Calculated properties

formula  space group  system  method  remark  result
charge-compensated Gd/Ti co-doped polar orthorhombic HfO2 (Pca2_1) with Gd on 6.25% and Ti on 3.12% of cation sites and vacancies on 1.56% of O sites  -  zero stress, single Hf29Gd2TiO63 SQS cell, homogeneous polarization switching with polar and spacer layers interchanged  PBEsol  not checked against measurements  reaction energy of polarization switching, E_final − E_initial, without dopant rearrangement 8.6 meV per formula unit; spontaneous polarization Ps (half the switched charge along c) 49.7 μC/cm²
β-Si3N4  P63/m  O on N's site next to P on Si's site, charge +1, spin 1/2, on the N site with 3 Si at a mean 1.73 Å, about Cs symmetry, nucleus: Si with 4 N at 1.70 to 1.78 Å, 2.89 Å from the atom with the most spin, mean of 2 alike  HSE06  this charge is never the stable one  net unpaired spin inside the atomic Voronoi polyhedron 0.002 electrons; d-projected spin magnetization within the atom's PAW sphere 0.001 electrons
Mg at the Rh(111)/TiN(111) coincidence interface with Ti-terminated TiN  -  one solute per 1.00 nm² of interface, lattice-matched at 16:13 surface cells with a 13.9° twist, mismatch strain of -0.4% and -0.4% taken up by TiN  RPBE  not checked against measurements; an idealized interface, with no sites tried inside the TiN  min E_seg vs. substitutional solute in bulk Rh (E_seg < 0: segregation favored) -0.13 eV
H-loss channel forming SiFClI⁻ in DEA to gaseous SiHFClI  -  -  PBE0-D3(BJ)//ωB97X-D3(BJ)  not checked against measurements  0 K thermochemical threshold energy 0.78 eV
reaction Ru(chd)(CO)3* → Ru(chd)(CO)2* + CO* on Al-terminated RuAl(100)  -  chd: 1,3-cyclohexadiene  harmonic transition-state theory on optB88-vdW//rev-vdW-DF2  the same calculation in rev-vdW-DF2 missed its lab check on barriers; DFT didn't follow the whole path  log10 kb (s⁻¹ per site, unit coverages) at 300 °C -3.7; log₁₀ of the surface reaction probability per collision from the gas phase at 300 °C 0.0
adsorption system of HF on hydroxylated HfO2(001) (monoclinic phase), 7.6 bridging OH nm^-2  -  coverage 0.95 per nm², reacted: split into F (on Hf) and H (on O), 1 F-H bond opened  RPBE-D3//r²SCAN+rVV10  not checked against measurements; other products may be lower  reactive adsorption energy from the gas (negative if exothermic) -1.25 eV
a-Al2SiO5  -  one N2 molecule, most stable site in a single supercell, center 2.39 Å from the nearest unperturbed host atom, shortest guest–host distance d(N–Al) = 2.24 Å  rev-vdW-DF2 on r²SCAN+rVV10 geometries  not checked against measurements; a learned potential made the glass; bonds of the glass change  E(host + dissolved gas) − E(host) − E(free gas) 0.22 eV
Ru single atom + V_S(top) in free-standing 1T-HfS2 monolayer  -  -  r²SCAN+rVV10  this method missed its lab check; may not be converged  depth of the deepest binding site below the free-atom energy (positive if bound) 5.50 eV; energy of the transition state for crossing the sheet, with the free atom as zero -3.50 eV; lowest-energy-site energy with respect to bulk ruthenium 1.17 eV; formation energy of the pass-through transition state, referenced to bulk Ru 3.17 eV; energy at the most stable site relative to an adatom on the pristine sheet -0.97 eV; energy at the top of the pass-through path measured from the adatom state on the pristine monolayer 1.03 eV
cubic boron arsenide  F-43m, No. 216  F(As)  G0W0@r²SCAN + r²SCAN relaxation energies  not converged with the cell's size; not checked against measurements  donor level (+/0) above Ev 0.59 eV; acceptor level (0/-) above Ev 1.44 eV
polar orthorhombic (Pca21) ZrO2 with Y on 6.25% of the cation sites and compensating vacancies on 1.56% of the O sites  -  (001) film, +1% biaxial strain, Zr30Y2O63 SQS cell, single domain, axis 1 = long axis, axis 3 ∥ P (fluorite reference)  r²SCAN  not checked against measurements  second-order elastic constant C11 283 GPa; second-order elastic constant C22 361 GPa; second-order elastic constant C33 356 GPa; second-order elastic constant C23 115 GPa; second-order elastic constant C13 85 GPa; second-order elastic constant C12 101 GPa
HCOOH adsorbate on TiN(111) with a mixed O/O-H termination (2:1) that completely fills the next-layer N sites  -  intact molecule, surface coverage 1.08 nm^-2  r²SCAN+rVV10  not checked against measurements; an idealized termination  energy of adsorption, negative when adsorption is favorable -0.94 eV
the gas-phase dissociative ionization e⁻ + Ir(Me-amd)(cod) → Ir(Me-amd) + cod⁺ + 2 e⁻  -  Me-amd: N,N'-dimethylacetamidinato, cod: 1,5-cyclooctadiene  ωB97M-V//ωB97X-D3(BJ)  not checked against measurements  0 K thermochemical threshold energy 13.43 eV
Si dangling bond backed by two Si and one Ge near the interface of the HfO2/SiO2 stack on Si0.75Ge0.25(001) strained to Si  -  0.4 Å into the Si0.75Ge0.25 from interface 1, the upper (001) face of Si0.75Ge0.25 against SiO2, total charge 0, reaction: among the atoms of Si• + HF, a step that breaks Ge-Si, Hf-F and O-H and forms Si-F and Si-H  HSE06 + transition-state theory with a kT/h prefactor  one path at one site in one model; a more direct path may be much lower; not checked against measurements  lg(kf/s⁻¹), ZPE-corrected, at 125 °C -22.4; lg(kf/s⁻¹), ZPE-corrected, at 400 °C -7.7; log10 of the backward rate constant in s⁻¹, including ZPE correction, at 125 °C -12.0; log10 of the backward rate constant in s⁻¹, including ZPE correction, at 400 °C -1.6
hydroxylated MgO(111), with 13.1 bridging OH per nm², after adsorbing 2.2 HF per nm²  -  removal of one surface atom as H2O(g), 0.92 nm² cell  RPBE//r²SCAN+rVV10  not checked against measurements; a rebuilt layer, which a real surface needn't reach; an upper bound  energy required for removal at the least strongly held site found, any ligands being taken from the surface 0.26 eV
amorphous In-Ga-Zn oxide (In:Ga:Zn = 5:1:3)  -  O atom (bonded to 2 In, 1 Ga and 1 Zn; 3.92 Å from the defect) at interstitial H (charge -1; as a hydroxyl; nearest metals In at 2.5 Å, In at 2.6 Å, In at 2.6 Å, In at 2.7 Å and Zn at 3.4 Å)  r²SCAN  such values missed their lab check; a learned potential made the glass; it may ionize in a larger cell; metals trap two of the electrons, and in HSE06 such forms are almost never as stable as charge +1; includes a lasting rearrangement of the glass; the sign means little, as η is near 1  C_Q (e²qQ/h) of ¹⁷O 1.20 MHz; electric-field-gradient (EFG) asymmetry η 0.91
gas-phase ion-pair formation e⁻ + Si(OH)(OMe)3 → Si(OH)(OMe)2⁺ + OCH3⁻ + e⁻  -  -  B2GP-PLYP-D3(BJ)//ωB97X-D3(BJ)  not checked against measurements  0 K thermochemical threshold energy 9.99 eV